B27 TiSi, (100)-oriented surface, t_film = 13.1 Å | DFT (PBE) | mean density of states in a window of roughly ±0.2 eV centred on E_F: 0.556 states/eV per atom
silver copper bromide AgCuBr2 [P3m1] | DFT (PBE) | bulk modulus K: 33 GPa
platinum chromium antimonide PtCrSb2, (10-10) surface slab, with a thickness of about 7 Å | DFT (PBEsol) | electron work function: 4.74 eV
sodium copper fluoride Na3Cu2F5 [I4/mmm], (110)-oriented surface, t_film = 7.1 Å | PET-MAD-S 1.6 (machine-learned potential) | surface formation energy: 0.32 J m⁻²